First-principles data

In3ScTe4 in I-42m, tetragonal, (100) facet, 8.3 Å slab; MACE-MPA-0 (machine-learned potential); surface energy γ 0.1 J/m2
zinc-blende AlP in F-43m, (110) surface, 15.5 Å film; PBE; surface energy γ 0.9 J/m2
InSb-I, (110) facet, 4.7 Å slab; MACE-MPA-0 (machine-learned potential); surface energy γ 0.3 J/m2
polar orthorhombic O2Zr, (010) facet, 10.1 Å slab; r2SCAN; surface energy γ 1.9 J/m2 [measured: O2Zr (amorphous): mean surface energy = 0.7 J/m² (surface enthalpy, derived from calorimetric data)]
Cs2Rb in Fmmm, orthorhombic, (010) facet, 11.3 Å slab; PET-OMat-S (machine-learned potential); surface energy γ 0.0 J/m2
pyrite-type PdSe2, (001) facet, 6.2 Å slab; r2SCAN; surface energy γ 0.2 J/m2
rock-salt SnTe, (001) facet, 12.5 Å slab; PET-OMat-S (machine-learned potential); surface energy γ 0.1 J/m2
MoRu3 in P63/mmc, hexagonal, (0001) facet, 10.7 Å slab; r2SCAN; surface energy γ 2.5 J/m2
L12 AuCu3, (111) facet, 6.6 Å slab; PET-OMAD-S (machine-learned potential); surface energy γ 1.4 J/m2
Cu3Sn in P63/mmc, (0001) surface, 4.3 Å film; PBEsol; surface energy γ 1.1 J/m2
hcp Re in P63/mmc, hexagonal, (11-20) facet, 8.3 Å slab; r2SCAN+SOC (remark: doubtful: it includes the strain energy of another functional's geometry); surface energy γ 3.3 J/m2
Mo2W in I4/mmm, tetragonal, (001) facet, 4.7 Å slab; PBE (remark: doubtful: it includes the strain energy of another functional's geometry); surface energy γ 3.4 J/m2
ordered In0.4Ga0.6P in Imm2, orthorhombic, (100) facet, 8.0 Å slab; PBE; surface energy γ 0.6 J/m2
W2CSi in P-6m2, (11-20) surface, 5.9 Å film; PBE (remark: doubtful: it includes the strain energy of another functional's geometry); surface energy γ 2.6 J/m2
MgO in Fm-3m, (001) surface, 16.8 Å film; PBE+D3; surface energy γ 1.4 J/m2 [measured: surface energy = 1.15 J/m² (rock-salt, (001) face)]
rhombohedral NaNbO3 in R3c, rhombohedral, (11-20) facet, 11.0 Å slab; LDA (remark: doubtful: it includes the strain energy of another functional's geometry); surface energy γ 1.2 J/m2
CdSnTe3 in R3m, (11-20) surface, 4.4 Å film; PET-OMat-S (machine-learned potential); surface energy γ 0.0 J/m2
TaNb2P3 in P-6m2, (11-20) surface, 10.0 Å film; SevenNet-0 (machine-learned potential); surface energy γ 1.8 J/m2
BaSrO2 in P4/mmm, (110) surface, 10.9 Å film; rigid-ion Morse (force field); surface energy γ 0.5 J/m2
Sn4GeSeTe4 in R3m, (11-20) surface, 4.3 Å film; r2SCAN; surface energy γ 0.2 J/m2
Cu2O in Pn-3m, (111) surface, 7.5 Å film; MACE-MPA-0 (machine-learned potential); surface energy γ 0.8 J/m2
WC-type NNb, (11-20) facet, 5.8 Å slab; r2SCAN; surface energy γ 3.1 J/m2
LiAg2 in P-3m1, (0001) surface, 20.4 Å film; PET-OMat-S (machine-learned potential); surface energy γ 0.5 J/m2
B20 MnSi in P213, cubic, (001) facet, 4.5 Å slab; PW91 (remark: doubtful: it includes the strain energy of another functional's geometry); surface energy γ 2.0 J/m2